DFT results

When rhombohedral PtBa₄Se₃ (R3̄m, #166) is calculated with r2SCAN+rVV10 (remark: without LO-TO splitting), the maximum zone-center phonon frequency (no LO-TO splitting) is 167 cm-1. When Zn(CN)2 (P-43m) is calculated with DFT-r2SCAN, the static k value is 3.0. We ran phonons alone in r2SCAN, at 300 K on Th2AsS (P4/mmm) and found that its r2SCAN electron mean free path at 300 K is 7.6 nm. When rhombohedral ZrCaO₂ (R3̄m, #166) is calculated with DFT-r2SCAN, the ρ is 5.41 g/cm3, the formation energy ΔEcp relative to the most competing phases is 235 meV atom⁻¹, the cohesive energy (E_coh) is 6.20 eV atom⁻¹ and the D(EF) is 0.20 per eV per atom. We ran DFT-r2SCAN on BaSrNb2O6 (P4/mmm) and found that its enthalpy of formation is -3.10 eV atom⁻¹. When Li8PbO6 (R-3) is calculated with a calculation of effective masses (r2SCAN on HSE06's structure, without spin-orbit coupling), the smallest principal effective mass of holes is 2.07 m_0, the highest hole effective mass in any crystal direction is 5.52 m_0, the energy separation between the highest and second-highest valence bands at the VBM k-point is 0.20 eV, the closest approach in energy of the next band to the lowest conduction band in the vicinity of the CBM is 4.47 eV and the smallest separation ΔE_min to the next band for near-edge hole states is 0.00 eV. We ran DFT-r2SCAN on hexagonal SrNaBrCl₂ (P6₃mc, #186) and found that its formation energy ΔEcp relative to the most competing phases is 60 meV atom⁻¹. We ran r2SCAN+rVV10 on tetragonal PdAgCs₂I₅ (P4/mmm, #123) and found that its highest hole effective mass in any crystal direction is 0.80 m_0, its energy separation between the highest and second-highest valence bands at the VBM k-point is 0.54 eV, its closest approach in energy of the next band to the lowest conduction band in the vicinity of the CBM is 4.05 eV, its smallest separation ΔE_min to the next band for near-edge hole states is 0.29 eV, its largest effective mass of either carrier type along any direction is 0.80 m_0 and its larger of the electron and hole density-of-states effective masses is 0.69 m_0. We ran G0W0 with spin-orbit coupling on KCaI3 (Pnma) and found that its calculated energy gap is 6.35 eV. When hexagonal Be₂Th₃Si₃H (P6̄2m, #189) is calculated with DFT-r2SCAN, the cell volume per atom is 19.4 Å^3/atom. When orthorhombic MgTeO₄ (Cmmm, #65) is calculated with DFT-r2SCAN, the magnetic moment is 0.00 μ_B/atom. When tetragonal PdNiH₂ (P4/mmm, #123) is calculated with DFT-r2SCAN, the ρ is 9.20 g/cm3, the cohesive energy (E_coh) is 3.32 eV atom⁻¹ and the D(EF) is 0.326 per eV per atom. We ran DFT-r2SCAN on hexagonal NbHfN₂ (P6₃/mmc, #194) and found that its magnetic moment is 0.00 μ_B/atom. We ran DFT-r2SCAN on orthorhombic Au₂Li₃I₅ (C222₁, #20) and found that its calculated energy gap is 2.72 eV. We ran r2SCAN+rVV10 on rhombohedral AlCdSbS (R3m, #160) and found that its enthalpy of formation is -0.56 eV atom⁻¹. We ran rev-vdW-DF2 on monoclinic RbAsS₂ (Cc, #9) and found that its cell volume per atom is 31.1 Å^3/atom. When Ac2Hg3Ga5 (P-4m2) is calculated with DFT-r2SCAN, the ρ is 10.04 g/cm3, the cohesive energy (E_coh) is 2.77 eV atom⁻¹ and the D(EF) is 0.299 per eV per atom. When tetragonal Sn₂AgLi₂ (I4₁/amd, #141) is calculated with r2SCAN, for the best-conducting or the mean polarisation, the lowest plasmon energy (best-conducting or mean polarization) is 12.10 eV. When cubic RhNiCa₂H₆ (Fm3̄m, #225) is calculated with DFT-PBEsol, the magnetic moment is 0.00 μ_B/atom. When rhombohedral Al₂Si₃C₃N₂ (R3m, #160) is calculated with DFT-r2SCAN, the enthalpy of formation is -0.80 eV atom⁻¹. We ran r2SCAN, for the best-conducting or the mean polarisation on tetragonal ZnMg₂ (I4/mmm, #139) and found that its lowest plasmon energy (best-conducting or mean polarization) is 11.63 eV. We ran DFT-r2SCAN on In2(CN2)3 (R-3c) and found that its static k value is 8.9. We ran DFT-r2SCAN on tetragonal ordered Ba₀.₇₅Sr₀.₂₅B₂S₄ (P422, #89) and found that its ρ is 3.09 g/cm3, its formation energy ΔEcp relative to the most competing phases is 26 meV atom⁻¹ and its cohesive energy (E_coh) is 4.85 eV atom⁻¹. When Pd3Ga2Al3Si (Imm2) is calculated with r2SCAN, from the optical spectrum, the intraband plasma energy ħω_p is 7.18 eV.